r2SCAN predicts that a (110)-oriented surface of Nb2W3Mo4 (space group I4/mmm) has a work function of 4.57 eV.
r2SCAN+rVV10 predicts that a (100)-oriented surface of CaMgAg (space group Pnma) has a work function of 2.88 eV.
r2SCAN predicts that a (20-1)-oriented surface of Rh2PtSn4 (space group C2/m) has a work function of 4.28 eV.
PBEsol predicts that a (011)-oriented surface of Ta3AlC (space group Cmcm) has a work function of 4.23 eV.
r2SCAN predicts that a (110)-oriented surface of Mn2Fe3Al4 (space group C2/m) has a work function of 4.70 eV.
r2SCAN gives the (11-22) surface of Hf2PdAl3 (space group P63/mmc) a work function of 4.13 eV.
r2SCAN predicts that a (114)-oriented surface of MnFe2B4 (space group Immm) has a work function of 4.62 eV.
r2SCAN predicts that a (10-12)-oriented surface of ZnHf4N3 (space group P6_3/mmc) has a work function of 3.22 eV.